First-principles data

We ran r2SCAN meta-GGA on fluorite PtAl2(110) under a thin melt-quenched Al2O3 layer (layer of 51 atoms per nm², mean of 2 samples, 148 Å² surface cell) (remark: a learned potential made the layer) and found that its average Al-Al bond length between deposited atoms and substrate atoms is 2.81 angstrom, its d(Al–O), mean over bonds between added atoms and substrate is 1.88 angstrom and its d(Pt–Al), mean over bonds between added atoms and substrate is 2.58 angstrom.